Simulation summary

When decohesion at a (111) layer of platinum atoms substituting for rhodium in Rh (space group Fm3̄m) (4.0 Pt atoms/nm² (1 per 4 primitive surface cells), charge-neutral supercell, cleaved between atomic layers 2.19 Å apart) is calculated with r2SCAN+rVV10 on r2SCAN geometries (remark: not checked against measurements; r2SCAN probably overstates the clean faces' magnetism), the change in rigid work of separation per Pt atom relative to the pure crystal is -0.38 eV, the maximum traction under rigid separation (estimated at the r2SCAN peak-traction opening) is 35.8 GPa and the relative change in maximum cleavage stress with respect to the pristine crystal, estimated at the separation where the r²SCAN traction peaks is -3.4 %.